Task: estimate the WC result for the (110) surface of PtAl [P4/mmm] (13.7 Å film).
Answer: mean density of states in a window of roughly ±0.2 eV centred on EF 0.332 states/eV per atom

Q: What does PBE+D3(BJ) give for the (100) face of orthorhombic La3Pb7 [Cmmm, no. 65] (9.5 Å film) (remark: doubtful)?
A: The mean density of states in a window of roughly ±0.2 eV centred on EF is 0.613 states/eV per atom.